Computed values

* ReO3-type AlF3: r²SCAN (remark: has imaginary modes) most imaginary phonon frequency -62 cm-1, highest phonon frequency 814 cm-1, highest longitudinal phonon frequency at gamma 814 cm-1
* Ti3Ba2Se8 [C2/m]: r2SCAN+rVV10 (remark: has imaginary modes) most imaginary phonon frequency -15 cm-1, highest phonon frequency 312 cm-1, highest longitudinal phonon frequency at gamma 312 cm-1
* Rb3HSe2O8 [C2/c]: r²SCAN (remark: has imaginary modes) most imaginary phonon frequency -606 cm-1, highest phonon frequency 1578 cm-1, highest longitudinal phonon frequency at gamma 1578 cm-1
* WCr2BiO8 [Cmmm]: r2SCAN+U (remark: has imaginary modes) most imaginary phonon frequency -296 cm-1
* CuSrF5 [C2/c]: r²SCAN (remark: has imaginary modes) most imaginary phonon frequency -16 cm-1, highest phonon frequency 620 cm-1, highest longitudinal phonon frequency at gamma 620 cm-1
* PuK2Rb3O6 [C2/m]: r²SCAN (remark: has imaginary modes) most imaginary phonon frequency -10 cm-1, highest phonon frequency 649 cm-1
* TiPb9O11 [P4]: r2SCAN+rVV10 (remark: has imaginary modes) most imaginary phonon frequency -47 cm-1, highest phonon frequency 806 cm-1, highest longitudinal phonon frequency at gamma 755 cm-1
* C4H7InO5 [Cmcm]: r2SCAN+rVV10 (remark: has imaginary modes) most imaginary phonon frequency -199 cm-1, highest phonon frequency 3845 cm-1, highest longitudinal phonon frequency at gamma 3845 cm-1